Simulation summary

| compound | space group | theory | remark | formation energy from the elements [eV/atom] |
|---|---|---|---|---|
| ordered MgS$_{0.2}$Se$_{0.2}$Te$_{0.6}$ | R3m | DFT (PBEsol) | - | -0.98 |
| BiNS2Cl6 | Immm | PET-OMAD-S+D3(BJ) (machine-learned potential) | - | -0.39 |
| IrNi$_{3}$Co$_{6}$Al$_{2}$ | P3m1 | AM05 | doubtful: it includes the strain energy of another functional's geometry | -0.11 |
| SrBaSb | I4/mmm | LAK | doubtful: it includes the strain energy of another functional's geometry | -0.88 |